{"compound": "Ti2BAs", "space_group": "Cmcm", "system": "in the unit cell of Zr2BAs", "method": "r2SCAN+SOC", "mean density of states in a window of roughly ±0.2 eV centred on EF [states/eV per atom]": 0.518}
{"compound": "RuCo4Pd3", "space_group": "Cm", "method": "GGA-PBEsol", "mean density of states in a window of roughly ±0.2 eV centred on EF [states/eV per atom]": 1.252, "spin polarisation of the electronic states near the Fermi level [%]": -33.92, "maximum spin magnetic moment on a single atom [μ_B]": 1.932}
{"compound": "Zr2Te", "space_group": "Cmcm", "method": "r2SCAN+SOC", "mean density of states in a window of roughly ±0.2 eV centred on EF [states/eV per atom]": 0.576}
{"compound": "InBi", "space_group": "P4/mmm", "system": "at 1 GPa", "method": "TASK", "mean density of states in a window of roughly ±0.2 eV centred on EF [states/eV per atom]": 0.492}
{"compound": "Al2WTi2", "space_group": "C2/m", "system": "+2.4% (001) biaxial strain, out-of-plane dimension fixed", "method": "rSCAN", "mean density of states in a window of roughly ±0.2 eV centred on EF [states/eV per atom]": 0.714}
{"compound": "CuYSi", "space_group": "P4/nmm", "system": "at 3 GPa", "method": "HSE", "mean density of states in a window of roughly ±0.2 eV centred on EF [states/eV per atom]": 0.252}
{"compound": "hexagonal Ta2N", "space_group": "P-31m", "method": "rSCAN", "mean density of states in a window of roughly ±0.2 eV centred on EF [states/eV per atom]": 0.326}
{"compound": "VHf3C3N", "space_group": "Cm", "system": "in the unit cell of Ti3VC3N", "method": "r2SCAN+D3(BJ)", "mean density of states in a window of roughly ±0.2 eV centred on EF [states/eV per atom]": 0.197}
{"compound": "Sr6AgIn", "space_group": "I4/mmm", "system": "-0.75% uniaxial strain along [110]", "method": "AM05", "mean density of states in a window of roughly ±0.2 eV centred on EF [states/eV per atom]": 0.950}
{"compound": "PtPdLa2Ge2N2", "space_group": "P-4m2", "method": "TM", "mean density of states in a window of roughly ±0.2 eV centred on EF [states/eV per atom]": 0.403}
{"compound": "Ru5ZrSi4", "space_group": "P4/mmm", "system": "under +1.12% shear between [001] and [100]", "method": "r²SCAN", "mean density of states in a window of roughly ±0.2 eV centred on EF [states/eV per atom]": 0.361, "elastic strain energy [meV per atom]": 0.048, "shear stress component [GPa]": 0.239}
{"compound": "ScIrBa2O6", "space_group": "Fm-3m", "method": "DFT-LDA", "mean density of states in a window of roughly ±0.2 eV centred on EF [states/eV per atom]": 0.687}
{"compound": "NiMnN2", "space_group": "I-42d", "method": "GGA-PBEsol", "mean density of states in a window of roughly ±0.2 eV centred on EF [states/eV per atom]": 0.703}
{"compound": "KZrTe2", "space_group": "R3m", "method": "r²SCAN", "mean density of states in a window of roughly ±0.2 eV centred on EF [states/eV per atom]": 0.590, "average electron speed at the Fermi level [10⁵ m/s]": 3.818, "arithmetic mean of the Voigt and Reuss shear moduli [GPa]": 21.24, "VRH-averaged elastic modulus E [GPa]": 53.53, "single-crystal elastic constant C11 [GPa]": 63.08, "single-crystal elastic constant C12 [GPa]": 21.93}
{"compound": "CuNi2Sb", "space_group": "P4/mmm", "method": "GGA-PBEsol", "mean density of states in a window of roughly ±0.2 eV centred on EF [states/eV per atom]": 0.751, "average electron speed at the Fermi level [10⁵ m/s]": 3.915, "arithmetic mean of the Voigt and Reuss shear moduli [GPa]": 57.93, "VRH-averaged elastic modulus E [GPa]": 156.0, "single-crystal elastic constant C11 [GPa]": 242.3, "single-crystal elastic constant C12 [GPa]": 118.0}
{"compound": "NbPbS3", "space_group": "Pm-3m", "method": "LDA (VWN)", "mean density of states in a window of roughly ±0.2 eV centred on EF [states/eV per atom]": 0.395}
{"compound": "In4NiPd", "space_group": "P4/mmm", "system": "in the unit cell of PdAuIn4", "method": "DFT-LDA", "mean density of states in a window of roughly ±0.2 eV centred on EF [states/eV per atom]": 0.480}
{"compound": "NiMo7", "space_group": "Im-3m", "method": "GGA-PBEsol", "mean density of states in a window of roughly ±0.2 eV centred on EF [states/eV per atom]": 0.888, "arithmetic mean of the Voigt and Reuss shear moduli [GPa]": 108.9, "VRH-averaged elastic modulus E [GPa]": 287.8, "single-crystal elastic constant C11 [GPa]": 392.1, "single-crystal elastic constant C12 [GPa]": 208.4, "single-crystal elastic constant C44 [GPa]": 122.0}
{"compound": "MoTiCN", "space_group": "P4/mmm", "system": "in the unit cell of TiZrCN", "method": "DFT-LDA", "mean density of states in a window of roughly ±0.2 eV centred on EF [states/eV per atom]": 0.583, "average electron speed at the Fermi level [10⁵ m/s]": 5.528}
{"compound": "SnLa4Se3", "space_group": "I4/mmm", "system": "under uniaxial strain of -0.75% in the [110] direction", "method": "AM05", "mean density of states in a window of roughly ±0.2 eV centred on EF [states/eV per atom]": 0.449}
{"compound": "In2Se", "space_group": "Fmm2", "system": "at 3 GPa", "method": "GGA-PBEsol", "mean density of states in a window of roughly ±0.2 eV centred on EF [states/eV per atom]": 0.303, "average electron speed at the Fermi level [10⁵ m/s]": 9.023}
{"compound": "InCu3S6", "space_group": "Cmmm", "method": "GGA-PBEsol", "mean density of states in a window of roughly ±0.2 eV centred on EF [states/eV per atom]": 0.687}
{"compound": "Cd2SeTe", "space_group": "P4/nmm", "system": "under uniaxial strain of -1.5% in the [100] direction", "method": "r²SCAN", "mean density of states in a window of roughly ±0.2 eV centred on EF [states/eV per atom]": 0.200, "elastic strain energy [meV per atom]": 1.400, "σ (uniaxial, tension positive) [GPa]": -0.990}
{"compound": "Al4Fe5Cr", "space_group": "P4/mmm", "method": "DFT-LDA", "mean density of states in a window of roughly ±0.2 eV centred on EF [states/eV per atom]": 1.032, "spin polarisation of the electronic states near the Fermi level [%]": -31.53, "maximum spin magnetic moment on a single atom [μ_B]": 0.599, "magneto-crystalline anisotropy energy per atom (positive values indicate an easy axis) [meV per atom]": 0.004, "uniaxial magnetocrystalline anisotropy constant Ku (positive for easy axis) [MJ/m³]": 0.065, "orbital part of the moment on the most strongly magnetic element [μ_B]": 0.018}
{"compound": "VAu3", "space_group": "Pm-3m", "method": "PBEsol+SOC", "mean density of states in a window of roughly ±0.2 eV centred on EF [states/eV per atom]": 0.923, "maximum spin magnetic moment on a single atom [μ_B]": 2.459, "largest magnitude of the atomic orbital moment μL [μ_B]": 0.051}
{"compound": "Mn4FePtNi4", "space_group": "P4mm", "system": "+1.6% biaxial strain in the (001) plane, other dimensions held", "method": "AM05", "mean density of states in a window of roughly ±0.2 eV centred on EF [states/eV per atom]": 0.847, "spin polarisation of the electronic states near the Fermi level [%]": -31.48, "maximum spin magnetic moment on a single atom [μ_B]": 3.461}
{"compound": "AmNTe", "space_group": "P4/nmm", "method": "HSE06+D3(BJ)", "mean density of states in a window of roughly ±0.2 eV centred on EF [states/eV per atom]": 0.467, "spin polarisation of the electronic states near the Fermi level [%]": 29.49, "maximum spin magnetic moment on a single atom [μ_B]": 5.093}
{"compound": "Co2S", "space_group": "Cmcm", "system": "under +3% shear between [001] and [100]", "method": "r2SCAN+D3(BJ)", "mean density of states in a window of roughly ±0.2 eV centred on EF [states/eV per atom]": 0.861, "elastic strain energy [meV per atom]": 4.971, "shear stress component [GPa]": 3.879}
{"compound": "LaGeTeO6", "space_group": "P312", "method": "GGA-PBEsol", "remark": "doubtful: the average over energy may be far from the value at the Fermi level itself, and can even change the other way", "mean density of states in a window of roughly ±0.2 eV centred on EF [states/eV per atom]": 0.509}
{"compound": "Rb3OsSe4", "space_group": "I4/mmm", "method": "r²SCAN", "mean density of states in a window of roughly ±0.2 eV centred on EF [states/eV per atom]": 0.540, "spin polarisation of the electronic states near the Fermi level [%]": 0.89, "maximum spin magnetic moment on a single atom [μ_B]": 1.185}
{"compound": "Pd4MoW", "space_group": "P4/mmm", "system": "under +1.5% shear between [001] and [110]", "method": "r²SCAN", "mean density of states in a window of roughly ±0.2 eV centred on EF [states/eV per atom]": 0.719, "elastic strain energy [meV per atom]": 1.197, "shear stress component [GPa]": 1.689}
{"compound": "TiRhCoGa", "space_group": "F-43m", "method": "WC", "remark": "not the ground state", "mean density of states in a window of roughly ±0.2 eV centred on EF [states/eV per atom]": 0.588, "average electron speed at the Fermi level [10⁵ m/s]": 2.633, "spin polarisation of the electronic states near the Fermi level [%]": 42.87, "maximum spin magnetic moment on a single atom [μ_B]": 0.731}